Formula; Space group; System; Method; IP [eV]
SnGeSSe; R3m; (11-20) surface, 4.0 Å film; r2SCAN meta-GGA; 5.03
ordered AlP0.5As0.5; #160; (11-20) surface, 3.9 Å thick film; GGA-PBEsol; 5.84